compound & symmetry & case & theory & remark & result \\
\hline
3C-SiC & F-43m & Zn on Si's site, net spin 2 μB at charge 0 and 1 μB at charge -1 & DD-r2SCAN & such values missed their lab check & emission width at 0 K (hole capture at charge -1) 0.29 eV \\
wurtzite GaN & P6₃mc, hexagonal & Sc-F pair (Sc_Ga–F_N), spin magnetic moments of 1 and 0 μB in charge states +1 and 0, respectively & DD-r2SCAN & one charge is never the lowest (negative U); it has rearranged away from the named sites; such values missed their lab check & emission width at 0 K (hole capture at charge 0) 0.46 eV \\